Calculations on Ca2YPt9 in C2/m with optB88-vdW yield a density of states within about 0.4 eV of the Fermi level of 0.609 states/eV per atom.

Calculations on Ge at the As position in Sc2Pt8As in P4/mmm (on 1 of 4 sublattice sites) with r2SCAN meta-GGA yield a density of states within about 0.4 eV of the Fermi level of 0.412 states/eV per atom.

With HSE06 hybrid DFT, we obtain for a neutral P-on-Ga antisite (site 3 of 4) in Ga4BNP4 in Cm (periodic cell with 30 atoms) a calculated widest gap near the Fermi level of 1.059 eV and a calculated gap between filled and empty levels of 1.059 eV.

Calculations on SnCdS2 in P-3m1 with PET-OMat-S (machine-learned potential) yield a volume of 23.2 Å³/atom.

With r2SCAN meta-GGA, we obtain for a neutral Ru vacancy in MgVRuCo in F-43m (periodic cell with 32 atoms) a mean outward shift of the defect site's first shell of neighbours of -0.097 Å and a largest shift of a host atom of 0.259 Å.

With HSE06 hybrid DFT, we obtain for a neutral Ti-on-Si antisite in Ti4SiN2 in Cmcm (42-site supercell, all Δμ = 0 relative to the elemental phases) (remark: doubtful: it includes the strain energy of another functional's geometry) a formation energy of 3.32 eV.

With r2SCAN meta-GGA, we obtain for the (110) surface of TaRhCuGa in F-43m (8.6 Å film) a calculated band gap of 0.00 eV.

With DD-RSH-CAM, we obtain for FeSi2 in Cmce a calculated widest gap near the Fermi level of 1.506 eV and a calculated gap between filled and empty levels of 1.506 eV. Experimentally, it has a band gap of 0.85 eV (orthorhombic β, 298 K, direct).

Calculations on a neutral Rb vacancy (8-fold site) in Rb2AsP2 in Fmmm (50-atom cell, from the pure elements) with HSE06 hybrid DFT (remark: doubtful: it includes the strain energy of another functional's geometry) yield a formation energy of 1.78 eV.

Calculations on a (10-10)-oriented film of Ca3PtAl3Sn2 (~12 Å thick, indexed on the ordered crystal's axes, outermost Ca replaced by Mg) with HSE06 hybrid DFT (remark: doubtful) yield a work function of 4.29 eV.

Calculations on a neutral H interstitial in Ta2RuCoSi2 in R-3m (24-atom cell, from the pure elements) with r2SCAN meta-GGA yield a formation energy of -0.13 eV.

With HSE06 hybrid DFT, we obtain for Ge at the Sn position in Y6NiSn2 in P-62m (on 1 of 6 sublattice sites) a substitution energy of 0.15 eV.

Calculations on FeRh2In (110) in Fm-3m (t_film = 8.7 Å) with HSE06 hybrid DFT yield a calculated band gap of 0.00 eV.

With r2SCAN meta-GGA, we obtain for Ge at the Si position (site 2 of 5) in SnSi5C6 in Cm (on 1 of 15 sublattice sites) a lattice constant a of 11.75 Å, a lattice constant b of 3.158 Å, a lattice constant c of 7.575 Å, a mean distance from the doped site to its 4 nearest neighbours of 2.002 Å and a change in volume per atom of 0.740 %.

Calculations on Cu at the Ga position in orthorhombic perovskite lanthanum gallate (on 1 of 8 sublattice sites) with HSE06 hybrid DFT yield a lattice constant a of 5.504 Å, a lattice constant b of 7.772 Å, a lattice constant c of 5.504 Å, a mean distance from the doped site to its 6 nearest neighbours of 1.984 Å and a change in volume per atom of -0.165 %.

With HSE06 hybrid DFT, we obtain for Mg3Pt2PdGa3 (10-10) in P-62m (t_film = 12.0 Å) a calculated band gap of 0.00 eV.

Calculations on Ga at the Sn position (site 2 of 8) in ordered Sn0.5Ge0.1875Si0.3125 in Pm (on 1 of 16 sublattice sites) with r2SCAN meta-GGA yield a density of states within about 0.4 eV of the Fermi level of 0.114 states/eV per atom.

Calculations on a neutral Ge interstitial in SnGe2Si2 in Imm2 (30-atom cell, from the pure elements) with PET-OMat-S (machine-learned potential) yield a formation energy of 2.50 eV.

With PET-OMat-S (machine-learned potential), we obtain for Sr4AgPtPd6Al8 in I-42m a transverse speed of sound in a polycrystal of 1.769 km/s and an elastic Debye temperature of 216.7 K.

Calculations on the (001) surface of V3Zn2N in P4132 (6.5 Å film) with HSE06 hybrid DFT yield a calculated band gap of 0.00 eV.

Calculations on GeSi5 (100) in Pmn2_1 (film thickness: 7.7 Å, termination: H) with SCAN (remark: doubtful: it includes the strain energy of another functional's geometry) yield a surface energy relative to the bulk and H2 molecules of 0.155 J/m².

With PBEsol+DMFT, we obtain for a neutral Ag vacancy in Pd3AgZn in C2/m (periodic cell with 30 atoms) a largest lasting moment of a d shell in the paramagnet of 0.014 μB and a largest instantaneous moment of a d shell of 0.529 μB.

With r2SCAN meta-GGA, we obtain for LaPd2GeSb (110) in P4/nmm (t_film = 6.7 Å) a work function of 4.04 eV.

Calculations on ordered Mg0.2Cd0.2Zn0.6Te (11-20) in R3m (t_film = 8.8 Å) with AM05 yield a calculated band gap of 2.04 eV.

Calculations on S at the O position in CaMn3V4O12 in Im-3 (on 1 of 24 sublattice sites) with r2SCAN meta-GGA yield a density of states within about 0.4 eV of the Fermi level of 0.279 states/eV per atom, a spin polarisation near the Fermi level of 99.90 %, a net spin moment of the cell of 38 μB and a largest spin moment on one atom of 3.898 μB.

With rVV10, we obtain for a 2D sheet of Bi2Se2Te in R3m (number of layers: 2) a cleavage energy of 0.45 J/m2.

Calculations on Li2SrAsH in Cmcm with HSE06 hybrid DFT yield a calculated smallest direct gap of 2.170 eV.

With HSE06 hybrid DFT, we obtain for vacancy-ordered double perovskite cesium hexachlorozirconate (110) (t_film = 14.6 Å) a mean distance to the nearest neighbour of 2.729 Å, a distance between the film's outermost nuclei of 14.65 Å and a shortest distance between two atoms of 2.432 Å.

Calculations on InGaTe (11-20) in P3m1 (t_film = 4.2 Å) with HSE06 hybrid DFT yield a calculated smallest direct gap of 1.107 eV.

Calculations on SrCa5Zn6 (100) in Cmmm (t_film = 7.8 Å) with HSE06 hybrid DFT yield a density of states within about 0.2 eV of the Fermi level of 0.664 states/eV per atom.

With rMS-RPBEl, we obtain for Li2CdSiTe4 in I-42m a formation energy of -0.55 eV/atom.

Calculations on a 2D sheet of Sn5GeS6 with MACE-MPA-0 (machine-learned potential) yield a formation energy of -0.38 eV/atom.